Task: estimate the RPBE ΔSCF on r2SCAN+rVV10 geometries result for a Xe atom (no bond to the surface) of reacted XeF2 (split into Xe (with no bond to the surface) and 2 × F (on Mo)) on (110) surface of molybdenum with a 2×1 superstructure of oxygen in threefold hollows at half-monolayer coverage (θ = 0.89 nm⁻²) (remark: not checked against measurements; other products may be lower).
Answer: Xe 3d5/2 binding energy shift relative to Xe bonded to 2 F in gas-phase XeF$_2$, with the work function of the adsorbate-free surface added -4.60 eV

Task: estimate the DFT-PBEsol result for a (001) superlattice of rutile TiO2 and SiO2 (5 and 1 cation planes in turn, stress-free, space group C2/m, the ideal rutile cell's axes a ≤ b) (remark: not checked against measurements).
Answer: lattice parameter a 4.530 Å, b-axis lattice constant 4.530 Å, c 2.906 Å, V/Z 29.81 Å³ and maximum lattice angle deviation from 90° 0.2 deg

Q: What does ωB97M-V//ωB97X-D3(BJ) give for CHF$_2$I⁻(g, loosely bound complex) → CHF$_2$⁻(g) + I(g) (remark: not checked against measurements)?
A: The dissociation energy at 0 K is 2.59 eV.

Task: estimate the HSE06//r2SCAN+rVV10 result for the removal of one surface atom as SiBr2(g) on silicon (100) surface, initially bare with p(2×2) buckled dimers, with 3.4 × 10¹⁴ Br atoms/cm² adsorbed (surface unit cell of 1.18 nm²) (remark: not checked against measurements; an upper bound).
Answer: energy required for removal at the least strongly held site found, any ligands being taken from the surface 5.22 eV

Q: What does ωB97X-D3(BJ) give for the transition state of the gas-phase ligand exchange Ir(acac)(cod) + BH3 → IrH(cod) + BH2OC(CH3)(CHC(CH3)(O)) (singlet path, step 2 of 2; acac: acetylacetonate, cod: 1,5-cyclooctadiene)?
A: The imaginary frequency magnitude is 62 cm⁻¹, the Ir–B distance for the extra bond between the two reactants is 2.29 Å, the Ir-B Mayer bond order (extra bond between the reactants) is 0.56 and the Hirshfeld charge of the first reactant fragment is 0.21 e.

Task: estimate the DFT (r2SCAN) result for Sc on Si's site in 4H-SiC (P63mc) (on the quasi-cubic site of Si, net spin 1 μB at charge 0 and 0 μB at charge -1) (remark: from an extrapolated curve; such barriers missed their lab check, and real ones can be far lower).
Answer: classical hole trapping barrier from configuration-coordinate potential energy curves, defect charge -1 before capture 0.01 eV

Task: estimate the BEEF-vdW on rev-vdW-DF2 geometries result for an ordered monolayer of the phosphonic acid C6H6F9O3P (R-PO(OH)2 → RPO3H* + H*, R = 1H,1H,2H,2H-perfluorohexyl, H* on a surface anion) on bare m-HfO$_2$($\bar{1}$11) surface (molecules packed at 2.29 per nm², 1 to a cell) (remark: this kind of calculation missed its lab check; such changes were mostly too negative; protons moved, so the layer isn't quite the equation's product).
Answer: change in work function after coating, taken as the vacuum-level step with band bending neglected 0.11 eV

Q: What does rev-vdW-DF2 give for CH$_2$NHC* -> CH$_2$NC* + H* on δ-Ni$_2$Si(100) with Ni termination, in the b < a < c setting?
A: The TS N···H distance (bond cleavage) is 1.48 Å, the imaginary frequency of the transition state (magnitude, rigid slab) is 1002 cm⁻¹, the q$_{ads}$(TS), net Bader charge is -0.58 e and the change in forward activation energy on including zero-point energy is -0.22 eV.

Task: estimate the LAK on r2SCAN geometries result for an O atom (bonded to 3 In and 1 Zn; 1.74 Å from the defect) at interstitial H (charge -1; as a hydroxyl; nearest metals Zn at 2.4 Å, Zn at 2.5 Å, In at 2.6 Å, In at 2.6 Å and In at 2.8 Å) in amorphous In-Zn mixed oxide with a molar In-to-Zn ratio of 1:2 (remark: such values missed their lab check; a learned potential made the glass; it may ionize in a larger cell; metals trap two of the electrons, and in HSE06 such forms are almost never as stable as charge +1; includes a lasting rearrangement of the glass).
Answer: NQCC C_Q for ¹⁷O 2.48 MHz

Task: estimate the BEEF-vdW on rev-vdW-DF2 geometries result for an ordered monolayer of the thiol C4H10S (R-SH → RS* + H*, R = butyl, H* on a surface anion) on bare rutile SnO2(110) (molecules packed at 3.11 per nm², 2 to a cell) (remark: this kind of calculation missed its lab check; sensitive to the slab's thickness; such changes were mostly too negative).
Answer: change in work function after coating, taken as the vacuum-level step with band bending neglected -1.30 eV

Task: estimate the rev-vdW-DF2 result for outward diffusion of O at the Al/Co-terminated CoAl(110) surface (1.5 O atoms/nm², from its most stable site 2.15 to 4.3 Å deep to that up to 2.15 Å deep) (remark: not checked against measurements).
Answer: overall ΔE‡ (no ZPE correction) 0.02 eV, ZPE correction to the activation energy -0.02 eV and rate prefactor ν at 300 °C 7.5e+12 s⁻¹

Task: estimate the CCSD(T)//ωB97X-D3(BJ) result for the gas-phase dissociation LaCl2(NHMe) → LaCl2 + NHMe (remark: not checked against measurements).
Answer: bond dissociation energy at 0 K 3.98 eV

Q: What does hybrid DFT (HSE06) give for Nb on Si's site in α-quartz SiO2 (P3221) (charge -1, spin 1, about C2 symmetry, nucleus: O with 2 Si at 1.60 to 1.63 Å, 3.52 Å from the atom with the most spin, mean of 2 alike)?
A: The ¹⁷O isotropic hyperfine coupling constant is -2.95 MHz, the ¹⁷O anisotropic hfi parameter (A∥ − a)/2 is -0.34 MHz, the C$_Q$(¹⁷O) is -5.32 MHz, the nuclear quadrupole coupling asymmetry η is 0.22, the Voronoi atomic spin population ρ is 0.011 electrons and the site-projected net spin of s character (PAW sphere) is 0.001 electrons.

Q: What does RPBE//rev-vdW-DF2 give for the reaction AlH3(N(CH3)3)* → AlH3* + N(CH3)3* on Al/Ni-terminated NiAl(110) precovered with 6.4 Cl per nm² (0.94 nm² cell) (remark: the layer rearranges into a higher form than its reference, and a lower one may exist; the search may have missed a lower arrangement of the layer; only an estimate, as no saddle converged)?
A: The forward barrier E$_a$,fwd, referenced to the adsorbed reactant is 1.18 eV.

Task: estimate the B2GP-PLYP-D3(BJ)//ωB97X-D3(BJ) result for the gas-phase ion-pair formation e⁻ + SiH2(SH) → SiH(SH)⁺ + H⁻ + e⁻ (remark: not checked against measurements).
Answer: thermochemical onset at 0 K 10.46 eV

Q: What does transition-state theory on ωB97M-V//r2SCAN+rVV10 give for H2O adsorbed on a full inhibitor layer of butanethiol (bound by BuSH + OH* → C4H9S* + H2O; 3.0 per nm²) on monoclinic ZrO$_2$($\bar{1}$11), hydroxylated (4.5 bridging OH per nm²) (lateral cell area 1.33 nm², under 10 Pa of gas) (remark: r2SCAN+rVV10 missed its lab check on layers' densities and losses)?
A: The log10 θ$_{mol}$,eq (fractional, non-reactive) at 250 °C is -3.6.

Task: estimate the DFT-PBEsol result for Pca2₁ HfO$_2$ with Y on 3.12% and Ta on 3.12% of the cation sites (at zero stress, single quasirandom Hf$_{30}$YTaO$_{64}$ supercell without domain walls, tensor axes: 1 long axis, 3 along P (P = 0 in fluorite)) (remark: not checked against measurements).
Answer: elastic stiffness C$_{44}$ 90 GPa, elastic stiffness C$_{55}$ 91 GPa and elastic stiffness C$_{66}$ 132 GPa

Task: estimate the hybrid DFT (HSE06) result for the V$_{\mathrm{N}}$–H$_{\mathrm{i}}$ complex in sinoite (Si$_2$N$_2$O) (charge +1, spin 1/2, about C1 symmetry, nucleus: O with 2 Si at 1.59 to 1.64 Å, 4.62 Å from the atom with the most spin) (remark: this charge is never the stable one).
Answer: ¹⁷O isotropic hyperfine coupling constant -16.1 MHz, ¹⁷O anisotropic hfi parameter (A∥ − a)/2 -5.78 MHz, C$_Q$(¹⁷O) -5.00 MHz, nuclear quadrupole coupling asymmetry η 0.18, Voronoi atomic spin population ρ 0.032 electrons and site-projected net spin of s character (PAW sphere) 0.002 electrons

Q: What does HSE06 on r2SCAN geometries give for an O atom (bonded to 2 In and 1 Ga; 3.40 Å from the defect) at an O vacancy (charge 0; the missing O was bonded to 2 In and 1 Zn; nearest metals Zn at 1.6 Å, In at 1.9 Å, In at 2.5 Å, Ga at 3.0 Å and Ga at 3.5 Å) in InGaZnO$_4$ in a low-density amorphous state at 4.75 g/cm³ (remark: such values missed their lab check; a learned potential made the glass)?
A: The NQCC C_Q for ¹⁷O is -5.29 MHz.

Task: estimate the r2SCAN+rVV10 result for F dopant on the O site at the 180° (010) domain wall in orthorhombic Pca2_1 HfO$_2$ (tetragonal mode preserved across the wall, polar layers in registry, charge state +1, defect at (0.25, 0.25, 0.25) in the nonpolar parent cell, 4-fold coordinated O site, one defect per 53 Å² of wall, wall motion with O remaining inside its cation tetrahedron) (remark: not checked against measurements).
Answer: E$_b$ of the pristine domain wall (same wall area) 0.264 eV

Q: What does r2SCAN+rVV10 give for one In adatom on unsupported graphene with a hexagonal hexavacancy, one whole carbon ring taken out (adsorption configuration, supercell of 66 atoms excluding the adatom)?
A: The E$_{vac}$ − E$_F$ on the atom's side is 4.35 eV.

Task: estimate the DFT (r2SCAN) result for an In atom (bonded to 6 O at 2.09 to 2.30 Å) in amorphous In-Ga mixed oxide with a molar In-to-Ga ratio of 3:1 (no defects, quench #1) (remark: such values missed their lab check, which had only other elements; a learned potential made the glass).
Answer: ¹¹⁵In quadrupole coupling C_Q (eQV_zz/h) 122 MHz and asymmetry parameter of the nuclear quadrupole interaction 0.32

Task: estimate the LAK on r2SCAN geometries result for an O atom (bonded to 3 Zn; 3.43 Å from the defect) at an O vacancy (charge +2; the missing O was bonded to 1 Ga and 2 Zn; nearest metals Zn at 2.1 Å, Ga at 2.5 Å, Zn at 2.5 Å, Ga at 2.6 Å and Ga at 3.7 Å) in amorphous Ga-Zn mixed oxide with a molar Ga-to-Zn ratio of 1:2 (remark: such values missed their lab check; a learned potential made the glass; the sign means little, as η is near 1).
Answer: NQCC C_Q for ¹⁷O -3.01 MHz

Q: What does r2SCAN-D4/SMD//B3LYP-D4 with no outer waters give for the aqueous half-reaction [Co(OH)3(H2O)3] + H⁺ + e⁻ ⇌ [Co(OH)2(H2O)4] (remark: the same calculation in ωB97M-V/SMD missed its lab check; the method's mean absolute error on like measurements is 0.26 V)?
A: The standard reduction potential E° versus the standard hydrogen electrode is 0.74 V.

Q: What does r2SCAN with semicore states give for an O atom (bonded to 4 In at 2.12 to 2.27 Å) in amorphous In-Ga mixed oxide with a molar In-to-Ga ratio of 2:1 (no defects, quench #2) (remark: such values missed their lab check; a learned potential made the glass)?
A: The NQCC C_Q for ¹⁷O is 2.60 MHz.

Q: What does B2GP-PLYP-D3(BJ)//ωB97X-D3(BJ) give for gaseous AlH(OSiMe3) (name: hydrido(trimethylsiloxo)aluminium) (remark: not checked against measurements)?
A: The VIE is 7.57 eV, the adiabatic IP (cation undergoes rearrangement) is 6.49 eV, the E(neutral) − E(anion) with both at the neutral equilibrium geometry is 0.68 eV, the EA_adiab is 1.10 eV and the vertical detachment energy (VDE) of the anion is 1.56 eV.

Task: estimate the r2SCAN ΔSCF on r2SCAN+rVV10 geometries result for a Cl atom (bonded to 3 Ir of the surface) of the adsorbed product of the step AlCl3 → AlCl2* + Cl* on clean (111) surface of iridium (θ = 0.98 nm⁻²) (remark: its lab check passed, but had no case like this; the product may have lower forms).
Answer: Cl 2p3/2 core-level binding energy (CLBE, Fermi-level reference, aligned to one measured peak) 198.74 eV

Task: estimate the PW6B95-D3(BJ)//ωB97X-D3(BJ) result for the gas-phase insertion WO2Cl2 + SiF2 → WO2(SiClF2)Cl (remark: the same calculation in ωB97M-V missed its lab check on transition metals' reaction enthalpies; a species has a lower, rearranged form).
Answer: enthalpy of reaction at 298 K -98.6 kJ/mol

Task: estimate the HSE06 on HSE06+D3(BJ) geometries result for an O atom (bonded to 4 Al at 1.83 to 2.14 Å; 4.3 Å into the amorphous Al2O3 from the interface) in a stack of non-crystalline Al$_2$O$_3$ on top of a single MoS$_2$ monolayer (remark: one small model of the interface).
Answer: oxygen partial atomic charge (IAO scheme, ground state) -0.88 e

Task: estimate the DFT-PBEsol result for polar orthorhombic (Pca21) HfO2 with Ti on 6.25% of the cation sites ((001) film at +2% biaxial strain, one quasi-random Hf30Ti2O64 cell) (remark: not checked against measurements).
Answer: lattice parameter a 5.323 Å, b lattice parameter 5.098 Å and lattice parameter c 4.978 Å

Task: estimate the r2SCAN+rVV10 result for CH$_3$ adsorbed on the clean TiN(100) surface (molecular adsorbate, areal density 0.86 nm⁻²).
Answer: shortest C(adsorbate)-Ti(surface) bond length 2.16 Å and largest Δr(C–H) upon adsorption 0.018 Å

Task: estimate the r2SCAN ΔSCF result for a Zn atom (neighbours O at 1.94, 1.94, 1.98 and 2.07 Å; nearest metal Ga at 2.97 Å; 2.38 Å from the defect) at interstitial H (charge +1; as a hydroxyl; nearest metals Zn at 2.4 Å, Zn at 2.5 Å, In at 2.6 Å, Zn at 2.7 Å and Zn at 3.0 Å) in In-Ga-Zn oxide (amorphous, 1:3:2 metal atomic ratio) (remark: not checked against measurements; a learned potential made the glass; without the cell's charged background, about 0.2 eV higher per unit of positive charge).
Answer: Zn 2p core-level binding energy shift relative to the Zn average in the defect-free film 0.02 eV